Relaxed structures from a DFT study of the Al vacancy at the Al core of the 30° Shockley partial in AlAs (F-43m)

They can include metastable forms and reference structures, such as a clean host or a free molecule. Learned potentials proposed many of the starting structures, and made any amorphous part.

The defect in the perfect supercell (Al287As288, charge +1), relaxed in r2SCAN:
575
Lattice="20.8685 -19.675 0 20.8685 19.675 0 0 0 16.0646" pbc="T T T"
Al 20.873 -19.663 0.002
As 20.867 -17.206 0.001
Al 23.186 -16.392 0
As 16.233 -13.923 0.001
As 23.186 -13.932 0
Al 18.552 -13.107 0
Al 25.504 -13.117 -0.002
As 25.509 -10.655 0.001
As 11.593 -10.649 0.001
As 18.555 -10.649 0
Al 13.913 -9.832 0.001
Al 20.874 -9.831 -0.001
As 13.916 -7.374 0.001
As 20.884 -7.372 -0.001
Al 9.273 -6.559 0.001
Al 16.237 -6.557 0
Al 23.205 -6.554 0
As 9.272 -4.101 0
As 16.235 -4.099 -0.001
As 23.197 -4.095 0
As 30.176 -4.086 -0.001
Al 4.634 -3.282 0.001
Al 11.593 -3.285 -0.001
Al 18.554 -3.278 -0.001
Al 25.514 -3.275 0.002
As 4.628 -0.826 0
As 25.511 -0.816 0
As 32.457 -0.786 0.009
As 39.415 -0.79 0.001
Al 6.948 -0.015 -0.001
Al 27.829 0.004 -0.001
As 27.825 2.463 0
As 34.781 2.481 0.004
Al 30.14 3.295 0.003
Al 37.099 3.296 0
As 30.14 5.752 0.002
Al 32.46 6.569 0.001
As 25.5 9.019 0
Al 27.821 9.84 0.001
As 20.863 12.295 0.011
As 27.82 12.298 0.002
Al 23.19 13.119 0.005
Al 16.672 13.333 0.006
As 23.179 15.576 0.003
As 14.938 9.187 1.784
Al 15.023 6.664 1.925
Al 19.709 -16.386 2.01
As 19.71 -13.928 2.008
As 26.659 -13.941 2.007
Al 15.072 -13.107 2.009
Al 22.029 -13.111 2.008
As 22.033 -10.652 2.008
As 28.974 -10.668 2.009
As 15.074 -10.649 2.009
Al 10.432 -9.833 2.009
Al 17.395 -9.832 2.008
Al 24.351 -9.834 2.008
As 10.433 -7.375 2.01
As 17.4 -7.374 2.008
As 24.376 -7.375 2.005
As 31.299 -7.419 2.023
Al 12.755 -6.558 2.009
Al 19.72 -6.556 2.008
Al 26.698 -6.554 2
As 5.792 -4.098 2.01
As 12.754 -4.1 2.008
As 19.716 -4.097 2.006
As 26.681 -4.097 2.009
As 33.617 -4.012 1.968
Al 8.114 -3.282 2.009
Al 15.075 -3.283 2.007
Al 22.035 -3.277 2.008
Al 28.997 -3.275 2.002
As 1.155 -0.813 2.011
As 8.113 -0.823 2.007
As 15.073 -0.824 2.005
As 22.032 -0.818 2.005
As 28.988 -0.817 2.011
As 35.935 -0.798 2.008
Al 3.477 0.002 2.009
Al 10.434 -0.008 2.006
Al 17.39 -0.002 2.005
Al 24.35 0.001 2.008
Al 31.298 0.022 2.008
Al 38.257 0.019 2.015
As 3.473 2.46 2.009
As 10.433 2.452 2.004
As 17.389 2.46 2.001
As 24.347 2.461 2.005
As 31.299 2.477 2.013
As 38.257 2.474 2.01
Al 5.792 3.273 2.007
Al 12.756 3.265 2.003
Al 19.707 3.278 2.001
Al 26.665 3.281 2.008
Al 33.619 3.295 2.011
As 12.75 5.727 2.002
As 19.703 5.74 2
As 26.662 5.741 2.007
As 33.62 5.751 2.01
Al 8.108 6.54 2.004
Al 22.023 6.555 2.002
Al 28.98 6.566 2.01
As 22.021 9.018 2.006
As 28.98 9.024 2.01
Al 10.43 9.773 2.018
Al 17.317 9.825 1.952
Al 24.343 9.838 2.008
As 24.34 12.297 2.013
Al 19.733 13.137 2.024
Al 26.663 13.119 2.01
As 19.698 15.592 2.009
Al 22.029 16.405 2.01
Al 35.958 -3.248 2.051
As 17.376 12.3 2.054
Al 33.393 -6.338 2.45
As 16.191 5.801 3.945
Al 13.894 9.827 3.93
Al 20.871 -19.663 4.02
As 20.867 -17.207 4.018
Al 23.186 -16.392 4.017
As 16.231 -13.926 4.017
As 23.186 -13.933 4.016
Al 18.551 -13.109 4.017
Al 25.503 -13.119 4.016
As 11.593 -10.65 4.017
As 18.555 -10.651 4.016
As 25.505 -10.658 4.017
Al 13.913 -9.833 4.017
Al 20.874 -9.833 4.016
Al 27.822 -9.847 4.021
As 13.918 -7.375 4.017
As 20.886 -7.374 4.014
As 27.83 -7.385 4.025
Al 9.273 -6.557 4.018
Al 16.239 -6.558 4.017
Al 23.207 -6.556 4.015
As 9.273 -4.098 4.017
As 16.237 -4.1 4.014
As 23.199 -4.098 4.015
As 30.152 -4.098 4.021
As 37.108 -4.06 4.048
Al 4.634 -3.277 4.017
Al 11.594 -3.282 4.015
Al 18.556 -3.28 4.014
Al 25.517 -3.279 4.018
Al 32.455 -3.243 4.041
As 4.633 -0.819 4.017
As 11.594 -0.822 4.014
As 18.553 -0.82 4.009
As 25.511 -0.82 4.016
As 32.462 -0.795 4.022
As 39.418 -0.801 4.021
Al 6.954 -0.004 4.015
Al 13.914 -0.005 4.011
Al 20.871 0 4.012
Al 27.827 0.002 4.019
Al 34.783 0.019 4.024
As 6.952 2.456 4.014
As 13.912 2.457 4.01
As 20.868 2.461 4.008
As 27.825 2.461 4.017
As 34.779 2.473 4.019
Al 9.272 3.269 4.012
Al 16.214 3.318 3.982
Al 23.186 3.279 4.012
Al 30.14 3.29 4.021
Al 37.099 3.292 4.02
As 9.269 5.73 4.012
As 23.182 5.74 4.011
As 30.14 5.748 4.018
Al 11.586 6.538 4.009
Al 18.525 6.572 3.992
Al 25.502 6.559 4.014
Al 32.46 6.567 4.018
As 11.588 9.004 4.025
As 18.502 9.039 3.973
As 25.499 9.02 4.016
Al 20.84 9.838 3.998
Al 27.82 9.843 4.016
As 20.857 12.3 4.032
As 27.818 12.301 4.019
Al 23.184 13.122 4.02
As 23.179 15.58 4.019
Al 18.565 16.422 4.031
Al 30.133 -6.553 4.062
As 13.934 12.3 4.097
Al 16.239 13.178 4.064
Al 19.708 -16.387 6.027
As 19.709 -13.93 6.025
As 26.663 -13.938 6.023
Al 15.071 -13.109 6.026
Al 22.028 -13.112 6.025
As 15.074 -10.651 6.025
As 22.032 -10.653 6.025
As 28.983 -10.664 6.026
Al 10.432 -9.832 6.024
Al 17.394 -9.833 6.024
Al 24.35 -9.837 6.027
As 10.434 -7.374 6.024
As 17.404 -7.375 6.024
As 24.361 -7.377 6.03
Al 12.755 -6.557 6.024
Al 19.727 -6.557 6.026
Al 26.676 -6.556 6.043
As 5.79 -4.098 6.026
As 12.755 -4.099 6.022
As 19.719 -4.098 6.021
As 26.676 -4.099 6.03
As 33.621 -4.085 6.044
Al 8.112 -3.281 6.024
Al 15.075 -3.282 6.021
Al 22.038 -3.28 6.025
Al 28.991 -3.276 6.04
As 1.157 -0.814 6.027
As 8.112 -0.822 6.023
As 15.074 -0.822 6.018
As 22.032 -0.82 6.02
As 28.988 -0.819 6.029
As 35.938 -0.801 6.036
Al 3.477 0.003 6.026
Al 10.433 -0.006 6.021
Al 17.388 0.01 6.007
Al 24.35 -0.001 6.024
Al 31.302 0.009 6.04
Al 38.259 0.015 6.033
As 3.476 2.461 6.024
As 10.431 2.454 6.02
As 17.38 2.478 5.988
As 24.346 2.459 6.02
As 31.301 2.467 6.028
As 38.257 2.47 6.028
Al 5.795 3.276 6.023
Al 12.75 3.27 6.017
Al 19.702 3.287 6.009
Al 26.664 3.28 6.024
Al 33.619 3.289 6.029
As 12.75 5.732 6.015
As 26.662 5.74 6.022
As 33.62 5.747 6.026
As 19.692 5.751 6
Al 8.112 6.549 6.023
Al 15.061 6.57 5.989
Al 22.016 6.562 6.012
Al 28.978 6.569 6.022
As 15.049 9.039 5.964
As 22.005 9.024 6.008
As 28.979 9.026 6.023
Al 10.428 9.827 6.035
Al 17.372 9.841 6.004
Al 24.332 9.839 6.018
As 24.332 12.299 6.03
Al 19.7 13.129 6.041
Al 26.657 13.119 6.027
As 19.707 15.586 6.036
Al 22.029 16.404 6.03
As 31.312 -7.384 6.055
Al 33.616 -6.538 6.139
Al 35.936 -3.252 6.058
As 17.378 12.305 6.051
Al 20.867 -19.667 8.036
As 20.867 -17.21 8.034
Al 23.186 -16.393 8.032
As 16.231 -13.927 8.034
As 23.186 -13.934 8.032
Al 18.55 -13.109 8.033
Al 25.504 -13.118 8.031
As 18.554 -10.651 8.033
As 25.51 -10.658 8.034
As 11.593 -10.649 8.031
Al 13.913 -9.832 8.032
Al 20.873 -9.832 8.033
Al 27.827 -9.842 8.037
As 13.918 -7.374 8.031
As 20.89 -7.373 8.038
Al 9.272 -6.558 8.032
Al 16.239 -6.557 8.031
Al 23.214 -6.556 8.047
As 9.271 -4.1 8.031
As 16.237 -4.099 8.028
As 23.2 -4.097 8.036
As 30.152 -4.098 8.049
Al 4.633 -3.278 8.035
Al 11.593 -3.284 8.03
Al 18.555 -3.277 8.025
Al 25.518 -3.28 8.043
As 4.633 -0.82 8.033
As 11.592 -0.826 8.028
As 18.55 -0.816 8.015
As 25.51 -0.821 8.034
As 32.463 -0.815 8.045
As 39.415 -0.81 8.039
Al 6.953 -0.004 8.031
Al 13.912 -0.01 8.025
Al 20.869 0.002 8.024
Al 27.827 -0.001 8.04
Al 34.777 0.015 8.048
As 13.912 2.449 8.02
As 6.952 2.455 8.03
As 20.864 2.464 8.016
As 27.824 2.46 8.032
As 34.779 2.471 8.038
Al 9.271 3.269 8.028
Al 16.229 3.271 8.007
Al 23.184 3.281 8.024
Al 30.137 3.297 8.029
Al 37.097 3.29 8.037
As 9.271 5.73 8.029
As 16.227 5.732 7.989
As 23.178 5.742 8.02
As 30.138 5.753 8.029
Al 11.589 6.542 8.024
Al 18.541 6.559 8.015
Al 25.499 6.56 8.027
Al 32.459 6.569 8.032
As 11.591 9.006 8.033
As 18.536 9.024 8.013
As 25.494 9.02 8.025
Al 13.9 9.837 7.999
Al 20.857 9.84 8.023
Al 27.816 9.841 8.03
As 20.847 12.301 8.049
As 27.817 12.3 8.033
Al 23.173 13.121 8.04
As 23.18 15.578 8.038
Al 18.546 16.41 8.043
As 27.84 -7.382 8.051
Al 30.15 -6.552 8.064
As 37.096 -4.089 8.052
Al 32.466 -3.274 8.07
Al 16.221 13.131 8.068
As 13.908 12.301 8.155
Al 19.707 -16.388 10.041
As 19.71 -13.93 10.041
As 26.661 -13.941 10.038
Al 15.072 -13.104 10.041
Al 22.028 -13.111 10.04
As 22.032 -10.651 10.04
As 28.986 -10.668 10.041
As 15.074 -10.647 10.04
Al 10.431 -9.833 10.039
Al 17.395 -9.831 10.04
Al 24.35 -9.832 10.041
As 10.432 -7.375 10.04
As 17.401 -7.373 10.04
Al 12.755 -6.559 10.039
Al 19.721 -6.553 10.041
As 5.79 -4.1 10.042
As 12.754 -4.102 10.037
As 19.715 -4.093 10.036
Al 8.112 -3.284 10.04
Al 15.074 -3.286 10.036
Al 22.034 -3.276 10.04
As 1.154 -0.818 10.043
As 8.111 -0.826 10.039
As 15.073 -0.828 10.032
As 22.029 -0.816 10.035
As 28.989 -0.82 10.048
Al 3.474 0 10.041
Al 10.431 -0.013 10.036
Al 17.392 -0.01 10.026
Al 24.348 0.002 10.04
Al 31.295 0.034 10.039
Al 38.252 0.011 10.046
As 10.43 2.445 10.034
As 17.392 2.447 10.013
As 3.473 2.459 10.04
As 24.344 2.462 10.034
As 31.296 2.487 10.034
As 38.257 2.468 10.044
Al 5.792 3.274 10.038
Al 12.75 3.255 10.029
Al 19.707 3.275 10.027
Al 26.663 3.282 10.039
Al 33.617 3.299 10.042
As 12.75 5.713 10.024
As 19.704 5.738 10.021
As 26.66 5.742 10.036
As 33.62 5.755 10.04
Al 8.11 6.545 10.037
Al 15.07 6.519 10.004
Al 22.024 6.556 10.03
Al 28.978 6.566 10.038
As 15.079 8.977 9.969
As 22.02 9.018 10.029
As 28.977 9.024 10.037
Al 17.38 9.832 10.027
Al 24.341 9.837 10.036
As 24.337 12.297 10.042
Al 26.66 13.117 10.041
Al 22.02 16.399 10.045
As 24.39 -7.373 10.059
As 31.315 -7.403 10.068
Al 26.719 -6.556 10.082
As 26.684 -4.099 10.054
As 33.612 -4.082 10.095
Al 29.002 -3.282 10.068
Al 35.929 -3.271 10.059
As 35.935 -0.811 10.054
Al 10.438 9.808 10.052
As 17.35 12.297 10.087
Al 19.681 13.124 10.057
As 19.697 15.58 10.052
Al 33.591 -6.534 10.191
Al 20.864 -19.67 12.049
As 20.865 -17.211 12.049
Al 23.184 -16.393 12.047
As 16.234 -13.92 12.049
As 23.186 -13.933 12.047
Al 18.553 -13.105 12.048
Al 25.504 -13.116 12.045
As 25.508 -10.653 12.045
As 11.592 -10.648 12.048
As 18.556 -10.647 12.048
Al 13.913 -9.832 12.048
Al 20.875 -9.829 12.048
Al 27.824 -9.836 12.043
As 13.916 -7.374 12.048
As 20.885 -7.371 12.049
Al 9.272 -6.56 12.048
Al 16.237 -6.557 12.048
As 9.271 -4.103 12.048
As 16.235 -4.099 12.046
As 23.196 -4.094 12.049
Al 4.633 -3.281 12.05
Al 11.593 -3.288 12.046
Al 18.553 -3.278 12.046
As 4.63 -0.824 12.049
As 11.591 -0.831 12.044
As 18.55 -0.819 12.041
As 25.51 -0.816 12.049
As 32.453 -0.758 12.038
Al 6.951 -0.01 12.047
Al 13.911 -0.018 12.041
Al 20.869 0 12.043
As 6.947 2.448 12.046
As 13.911 2.439 12.036
As 20.865 2.461 12.038
As 27.824 2.464 12.048
As 34.782 2.489 12.048
Al 16.234 3.245 12.024
Al 9.267 3.255 12.043
Al 23.185 3.279 12.043
Al 30.139 3.295 12.048
Al 37.1 3.299 12.049
As 9.264 5.712 12.041
As 16.236 5.698 12.006
As 23.182 5.74 12.041
As 30.139 5.752 12.047
Al 11.585 6.511 12.034
Al 18.546 6.542 12.032
Al 25.502 6.559 12.045
Al 32.459 6.57 12.049
As 11.593 8.965 12.048
As 18.548 9.009 12.029
As 25.499 9.019 12.045
Al 13.932 9.721 11.991
Al 20.868 9.828 12.041
Al 27.82 9.84 12.047
As 20.862 12.291 12.047
As 27.819 12.298 12.049
As 27.926 -7.373 12.099
Al 23.206 -6.553 12.054
Al 30.274 -6.537 12.102
As 30.192 -4.084 12.071
As 37.075 -4.083 12.078
Al 25.513 -3.275 12.055
Al 32.506 -3.206 12.135
As 39.413 -0.814 12.053
Al 27.829 0.004 12.054
Al 34.773 0.035 12.055
Al 16.186 13.143 12.1
Al 23.186 13.119 12.052
As 23.178 15.576 12.052
Al 18.529 16.404 12.053
As 13.901 12.164 12.224
As 28.939 -10.7 14.045
As 33.6 -4.193 14.025
Al 35.795 -3.232 14.012
As 17.386 2.456 14.048
Al 12.746 3.242 14.045
Al 19.706 3.273 14.048
As 12.745 5.696 14.042
As 19.705 5.735 14.044
Al 8.096 6.518 14.048
Al 15.078 6.464 14.023
As 15.107 8.902 13.965
Al 19.712 -16.381 14.056
As 26.647 -13.954 14.053
As 19.713 -13.925 14.056
Al 15.072 -13.104 14.057
Al 22.031 -13.108 14.055
As 15.074 -10.647 14.057
As 22.035 -10.649 14.056
Al 10.432 -9.833 14.057
Al 17.394 -9.831 14.056
Al 24.353 -9.832 14.056
As 31.468 -7.506 14.14
As 10.433 -7.375 14.057
As 17.4 -7.373 14.056
As 24.377 -7.373 14.061
Al 12.755 -6.559 14.056
Al 19.72 -6.554 14.057
Al 26.698 -6.552 14.067
As 5.79 -4.102 14.058
As 12.754 -4.101 14.055
As 19.715 -4.095 14.055
As 26.677 -4.095 14.062
Al 8.112 -3.287 14.056
Al 15.074 -3.284 14.054
Al 22.034 -3.276 14.056
Al 28.995 -3.278 14.059
As 1.151 -0.82 14.058
As 8.108 -0.83 14.055
As 15.072 -0.826 14.052
As 22.03 -0.817 14.053
As 28.993 -0.816 14.06
As 35.944 -0.781 14.057
Al 3.472 -0.004 14.056
Al 10.43 -0.019 14.053
Al 17.39 -0.004 14.051
Al 24.348 0.002 14.056
Al 31.306 0.031 14.057
Al 38.255 0.027 14.052
As 10.425 2.437 14.051
As 3.467 2.453 14.056
As 24.346 2.462 14.053
As 31.298 2.486 14.059
As 38.262 2.481 14.057
Al 5.786 3.263 14.053
Al 26.665 3.282 14.056
Al 33.619 3.299 14.058
As 26.662 5.742 14.054
As 33.62 5.755 14.057
Al 22.025 6.554 14.05
Al 28.98 6.566 14.056
As 22.022 9.016 14.052
As 28.979 9.024 14.056
Al 10.387 9.725 14.055
Al 17.394 9.774 14.05
Al 24.344 9.836 14.055
As 17.39 12.257 14.054
As 24.339 12.295 14.06
Al 19.737 13.123 14.059
Al 26.662 13.116 14.058
As 19.696 15.579 14.06
Al 22.025 16.399 14.06
As 13.078 12.297 14.605
Al 13.686 9.904 15.666
Al 32.489 -3.238 15.925
As 37.052 -4.006 16.04
Al 27.827 -9.843 16.061
As 27.89 -7.38 16.06
Al 30.213 -6.533 16.061
As 11.591 -0.827 16.063
As 18.551 -0.818 16.061
Al 13.912 -0.013 16.061
Al 20.869 0 16.061
Al 34.772 0.027 16.056
As 6.94 2.441 16.062
As 13.91 2.446 16.058
As 20.867 2.461 16.058
Al 9.258 3.243 16.06
Al 16.226 3.267 16.061
Al 23.186 3.278 16.061
As 9.244 5.695 16.057
As 16.225 5.73 16.056
As 23.183 5.739 16.06
Al 11.567 6.465 16.057
Al 18.545 6.541 16.053
Al 25.503 6.559 16.063
As 11.506 8.904 16.06
As 18.549 9.007 16.061
Al 20.87 9.831 16.062
Al 18.557 16.438 16.063
